First-principles data

- InGaZnO4 in a low-density amorphous state at 4.75 g/cm³, Ga atom (bonded to 5 O; 3.07 Å from the defect) at an O vacancy holding one H (charge +1; as H on metal; the missing O was bonded to 2 In and 1 Zn; nearest metals In at 1.7 Å, In at 2.4 Å, Ga at 3.1 Å, Zn at 3.3 Å and In at 3.6 Å): DFT (r2SCAN) (remark: such values missed their lab check; a learned potential made the glass) ⁷¹Ga quadrupolar coupling constant C_Q -16.5 MHz, EFG asymmetry parameter η 0.24